hydroxyl-terminated MgO(111) with 13.1 bridging OH groups per square nanometer, surface Mg atom (bonded to 5 O, and to O of the adsorbate; 1.1 Å below the adsorbate-free surface's top heavy atom; one of 3 alike) beside reacted atomic O (turned into HO2 (with OH from the slab, on Mg)), coverage 1.09 per nm²; HSE06 ΔSCF on r2SCAN+rVV10 geometries (remark: its calibration, in a metal, may not carry over; other products may be lower); core-level Mg 2p3/2 binding energy (from the vacuum level of the adsorbate-free surface, calibrated to one measured line): 51.67 eV